formula  symmetry  system  method  remark  result
Rb2NiF5  P4/mmm  neutral Rb vacancy, 32-atom cell  DFT (LDA)  doubtful: the k-mesh, or the interpolation on it, may be too coarse  net spin moment of the cell 0.500 μB; largest spin moment on one atom 0.106 μB
TiTaO4  Cmm2  Sn-on-Ti substitution (Sn_Ti) (site 2 of 3), 1 in 6  PET-OMat-S (machine-learned potential)  -  substitution energy 4.3 eV